{"formula": "orthorhombic ordered Hf0.25Zr0.25Ti0.5O2", "sg": "C222", "case": "biaxially strained by +4.5% in the (001) plane", "xc": "PW91", "remark": "doubtful", "effective mass of electrons [m_0]": 0.90}
{"formula": "Sc4InN5", "sg": "Immm", "case": "+2.4% uniaxial strain along [001]", "xc": "PBEsol", "effective mass of electrons [m_0]": 0.30}
{"formula": "zinc-blende boron nitride", "xc": "r²SCAN+D3(BJ)", "effective mass of electrons [m_0]": 0.37}
{"formula": "rhombohedral ordered Sc0.75In0.25N", "sg": "R-3m", "case": "biaxially strained by -1% in the (0001) plane", "xc": "LAK", "effective mass of electrons [m_0]": 0.47}